Simulation summary

Calculations on hydrolytic cleavage of the silicon–germanium bond of the SiGe model compound Si(OH)$_{3}$-GeH$_{3}$ by H2O in an aqueous medium (associative route in pure H₂O, 3 explicit waters in addition to the reactants) with PBE0-D3(BJ)/SMD//B3LYP-D4 (remark: this method missed its lab check) yield a Gibbs energy of the reactant complex relative to the separated reactants (25 °C) of 12.6 kJ/mol, a Gibbs energy of the first intermediate relative to the separated reactants (adduct, 25 °C) of 58.7 kJ/mol, a Gibbs energy of the second transition state relative to the separated reactants (Si-Ge breaks and H transfer, 25 °C) of 76.4 kJ/mol, a Gibbs energy of the second intermediate relative to the separated reactants (with the bond broken and a new group on the center, 25 °C) of 47.7 kJ/mol and a Gibbs energy of the product complex relative to the separated reactants (25 °C) of -70.1 kJ/mol.